Simulation summary

r²SCAN+SOC run on Pt4Sn (C2/c), v_{Pt}[0] (11-fold site), 30-atom supercell finished: DOS near E_F (about ±0.4 eV) = 0.593 states/eV per atom
HISS run on PdAu2Zn2 (R-3m), (10-11) facet, 10.8-Å-thick slab (remark: doubtful: it includes the strain energy of another functional's geometry) finished: surface energy = 1.3 J m-2
r2SCAN run on NbW4Mo (Amm2), (010) facet, 6.3-Å-thick slab (remark: doubtful: the cells may differ in a second way, such as a distortion that only some of them made, so their differences needn't come from the stated change) finished: workfunction = 4.0 eV
r²SCAN+SOC run on Hf6CuAs2 (P-62m) (remark: doubtful: it includes the strain energy of another functional's geometry) finished: formation energy per atom = -0.7 eV atom⁻¹
PBEsol run on Cr5Mn, (100)-oriented film, approx. thickness: 13 Å, orientation: {100} (parent cubic basis) (remark: doubtful) finished: workfunction = 3.9 eV
r2SCAN run on YNi2CuGa4 (R-3m) finished: DOS near E_F (about ±0.2 eV) = 0.420 states/eV per atom
r2SCAN run on La2CrNiO6 (R-3) finished: net magnetization = 0.4 μB/atom
r²SCAN+D3(BJ)-ATM+SOC run on Ta2Au (Fmmm), (100) facet, 9.1-Å-thick slab finished: surface energy = 2.8 J m-2